According to DD-PBE0, MgHfN$_2$ in R-3m has a theoretical smallest direct gap of 3.284 eV.